Ca3Mg2In3 (Immm) by r²SCAN -> bulk modulus 37 GPa
Ca2Ta2VO8 (C2/c) by r²SCAN+U -> bulk modulus 129 GPa
ScIrGa2 (Cmcm) by r²SCAN -> bulk modulus 130 GPa
ZnN4H8Te (P21) by r²SCAN+rVV10 -> bulk modulus 22 GPa
Ti3Mn2Fe (P4/mmm) by r²SCAN -> bulk modulus 67 GPa
Pd5HgP (P4/mmm) by r²SCAN -> bulk modulus 164 GPa
La6Al2SiS14 (P3) by r²SCAN -> bulk modulus 62 GPa
Sc4Ru3Pt (R-3m) by r²SCAN -> bulk modulus 155 GPa